At the PET-OMat-S (machine-learned potential) level, intermetallic Y2Ni6Al3Tl (C2/m) shows a v_t (polycrystal) of 2.812 km s⁻¹ and a Θ_D (elastic) of 373.1 K.
At the PET-OMat-S (machine-learned potential) level, TiMoCo6Al4 (I4/mmm) shows a v_t (polycrystal) of 3.673 km s⁻¹ and a Θ_D (elastic) of 531.1 K.
According to SevenNet-l3i5 (machine-learned potential), the magnesium cadmium zinc oxide Mg2CdZn5O8 (Pm) has a v_t (polycrystal) of 2.704 km s⁻¹ and a Θ_D (elastic) of 386.9 K.
According to MACE-MPA-0 (machine-learned potential), Ta8V8Fe5Co3 (P422) has a v_t (polycrystal) of 2.213 km s⁻¹ and a Θ_D (elastic) of 306.7 K.
At the PET-OMAD-S (machine-learned potential) level, Hg2Zn3Se2S2Te (Pm) shows a v_t (polycrystal) of 1.779 km s⁻¹ and a Θ_D (elastic) of 204.5 K.
According to SevenNet-0 (machine-learned potential), Sc3HfTi4N8 (C2/m) has a v_t (polycrystal) of 4.373 km s⁻¹ and a Θ_D (elastic) of 661.9 K.
At the MACE-MPA-0 (machine-learned potential) level, Cu2HgSnSeS3 (Cm) shows a v_t (polycrystal) of 1.850 km s⁻¹ and a Θ_D (elastic) of 218.2 K.
According to PBEsol, the strontium calcium tungsten oxide SrCaW2O8 (P2) has a v_t (polycrystal) of 2.389 km s⁻¹, a Θ_D (elastic) of 336.3 K and a hole effective mass (harmonic mean over directions) of 2.105 mₑ.